First-principles data

According to r2SCANh, Sc2InN3 in P-3m1, No. 164 ((0001) biaxial strain ε = +3% (a {111} plane of the underlying cubic structure)) has a calculated widest gap near the Fermi level of 2.131 eV and a calculated gap between filled and empty levels of 2.131 eV.
According to DFT-r2SCAN, Sr2FeH6 in Fm-3m, No. 225 has a lattice constant a of 7.407 Å.
According to DFT (LDA), a (10-10)-oriented surface of hexagonal NiTe (10.3 Å thick layer) has a density of states within about 0.2 eV of the Fermi level of 0.610 states/eV per atom.
According to DFT (LDA), the (10-10) surface of wurtzite InP in P63mc (7.1 Å film) has an electron affinity of 4.17 eV. Experiment gives InP (F-43m) an electron affinity of 4.35 eV.